DFT results

Calculations on HfMo4SiN2 [P-6m2] with HSE06 yield a lowest optical-branch frequency at the BZ center (negative for an imaginary mode) of 24.30 cm⁻¹.
With PBEsol, we obtain for Sn6SiC [P3m1] a cell volume per atom of 27.8 Å3/atom.